{"compound": "Rb6OTe2", "space_group": "P-3m1", "method": "SevenNet-l3i5 (machine-learned potential)", "lowest zone-center optical phonon frequency (negative if imaginary) [cm^-1]": 10.36}
{"compound": "RbKPdBrCl3", "space_group": "Pm", "method": "r2SCAN", "largest normal-mode wavenumber at the simulation cell's Brillouin-zone center [cm^-1]": 318.1, "mixing enthalpy with respect to Pmmm RbKPdBr4 and Pmmm RbKPdCl4 [meV atom⁻¹]": 0.672}
{"compound": "AuAgY2Ca2Se2Te4", "space_group": "Amm2", "system": "fixed Sr2Y2AgAuSe2Te4 cell", "method": "r2SCAN", "remark": "doubtful", "average electronic part of the relative permittivity": 8.476, "n_∞ (orientational average)": 2.911}
{"compound": "AlHg3La", "space_group": "I4mm", "system": "(001) in-plane biaxial strain of +0.5%", "method": "LDA", "density of states within about 0.2 eV of the Fermi energy [states/eV per atom]": 0.395, "strain energy [meV atom⁻¹]": 0.286, "mean in-plane stress (negative in compression) [GPa]": 0.453}